Simulation summary

At the r²SCAN+rVV10 level, initially adsorbate-free monoclinic HfO2(-111) after uptake of 1.5 HBr per nm² (1.31 nm² slab cell) (remark: from a provisional projection) shows an ICOHP_avg,before of retained Hf–O back bonds for surface Hf that ends up bonded to 1 added Br of -4.89 eV and a bond-averaged ICOHP for intact back bonds from surface Hf with 1 added Br to neighboring O, after modification of -4.34 eV.